With HSE06, we obtain for Au on Hf's site in monoclinic HfO2 (P21/c) (charge 0, spin 1/2, about C1 symmetry, nucleus: O with 3 Hf at 2.06 to 2.16 Å and 1 O at 2.36 Å, 2.36 Å from the atom with the most spin) (remark: this charge is never the stable one) a principal ¹⁷O hyperfine value (smallest in size) of -5.23 MHz, a principal ¹⁷O hyperfine value (middle in size) of -5.95 MHz, a principal ¹⁷O hyperfine value (largest in size) of -95.6 MHz and a core-polarization part of the isotropic ¹⁷O hyperfine coupling of 25.4 MHz.